{"compound": "F substitutional at the S site of freestanding single-layer 1T-HfS2", "method": "rev-vdW-DF2", "remark": "depends on the cell's size; not checked against measurements", "neutral-defect formation energy versus F2(g) and α-S [eV]": -2.10}